Sn<sub>12</sub>As<sub>2</sub>P<sub>7</sub> (space group P-3m1, no. 164) | r2SCAN, from the optical spectrum | ω<sub>p</sub>,intra: 3.58 eV
AuSr (space group Cmcm, no. 63) | r2SCAN, from the optical spectrum | ω<sub>p</sub>,intra: 4.45 eV
PbPd (space group Pm-3m, no. 221), wavelength: 800, thickness: 10 | PBEsol, from the optical spectrum | ω<sub>p</sub>,intra: 7.22 eV
ThP (space group Fm-3m, no. 225) | r2SCAN, from the optical spectrum | ω<sub>p</sub>,intra: 5.63 eV